Calculated properties

At the HSEsol level, ordered Hf<sub>0.5</sub>Zr<sub>3</sub>Ti<sub>2.5</sub>FeSe<sub>2</sub> in Cm (remark: doubtful: it includes the strain energy of another functional's geometry) shows an energy of mixing from Hf3Zr3FeSe2 and Zr3Ti3FeSe2 in the P31m structure of 16.80 meV/atom.
According to AM05, Hf2Zr3TiFeSe2 in Cm (remark: doubtful: it includes the strain energy of another functional's geometry) has an energy of mixing from Hf3Zr3FeSe2 and Zr3Ti3FeSe2 in the P31m structure of 21.84 meV/atom.